Computed values

Q: What does r²SCAN+D3(BJ)-ATM give for arsenic incorporated on the oxygen sublattice (site 3 of 4) in strontium bismuth oxide SrBi2O4 (C2/m) (1-in-16 replacement)?
A: The M_tot per cell is 1 μB and the largest local magnetic moment (spin contribution) is 0.460 μB.

Q: What does HSE06 give for antimony incorporated on the silicon sublattice in A15 Nb3Si (Pm-3n) (1-in-8 replacement)?
A: The substitutional energy is 0.16 eV.

Task: estimate the r2SCAN result for gold incorporated on the cobalt sublattice in Nb-Mo-Co-Al compound Nb3Mo3CoAl (R3) (1-in-4 replacement).
Answer: substitutional energy -0.25 eV

Q: What does rev-vdW-DF2 give for phosphorus incorporated on the selenium sublattice (site 4 of 7) in Hf2Se7Te3Zr3 (P1) (1-in-14 replacement)?
A: The average DOS within approximately ±0.4 eV of the Fermi level is 0.178 states/eV per atom.

Q: What does LDA give for Mn substituting for Cu in CuAu-ordered CuInS2 (P-4m2) (1 in 8) (remark: doubtful: the moment doesn't fit the electron count, so bands are partly filled on this k-mesh)?
A: The calculated E_gap (HOMO-LUMO) is 0.000 eV.

Task: estimate the HSE06 result for the yttrium scandium indium nitride YSc4In3N8 (P2/m).
Answer: calculated width of the largest electronic gap close to EF 2.144 eV and calculated E_gap (HOMO-LUMO) 2.144 eV

Task: estimate the MVS result for the (100) surface of MgNiSi (P4/nmm) (3.8 Å film).
Answer: average DOS within approximately ±0.2 eV of the Fermi level 0.579 states/eV per atom

Q: What does PBEsol give for the Ta-Rh-Zn compound TaRh2Zn (I4/mmm)?
A: The average DOS within approximately ±0.2 eV of the Fermi level is 0.317 states/eV per atom, the Fermi velocity averaged over the Fermi surface is 6.393 10⁵ m/s, the Voigt–Reuss–Hill shear modulus is 90.59 GPa, the Hill-averaged Young's modulus is 241.7 GPa, the second-order elastic constant C11 is 309.4 GPa and the second-order elastic constant C12 is 190.6 GPa.